formula  symmetry  system  functional  remark  result
Al₃B₃N₃SbP₂  P31m  -  hybrid DFT (HSE06)  doubtful: it includes the strain energy of another functional's geometry  mixing energy relative to AlBNP and AlBNSb in the P3m1 structure -2.679 meV/atom
C15 V₂Ta  -  Pb_Ta, 1 out of 8  DFT (LDA)  -  DOS within ~0.4 eV of E_F 1.098 states/eV per atom
intermetallic Ca₃Ag₂(100) surface  P4/mbm  8.0 Å thick film  hybrid DFT (HSE06)  doubtful  DOS within ~0.2 eV of E_F 0.722 states/eV per atom
Pt4Sn  Imma  (001) surface, 22.0 Å film  DFT (r2SCAN)  -  vacuum work function 5.0 eV
intermetallic ZrAg₄(110) surface  I4/m  9.2 Å thick film  hybrid DFT (HSE06)  -  DOS within ~0.2 eV of E_F 0.478 states/eV per atom
BaSrBi2Cu2S6  Amm2  -  PET-OMat-S (machine-learned potential)  -  frequency of the highest optical mode at Γ in the computed cell 270.9 cm^-1; mixing energy relative to BaBiCuS₃ and SrBiCuS₃ in the Cmcm structure 2.746 meV/atom
intermetallic ZrIn₂Al  I4/mmm  -  r²SCAN+D3(BJ)  -  calculated band gap 0.0 eV
Sr₂AgCu₃As₄ (strontium silver copper arsenide)  P-4m2  neutral V_Cu (4-fold site), relative to the pure elements, supercell of 30 atoms  DFT-PBEsol  -  E_form 0.5 eV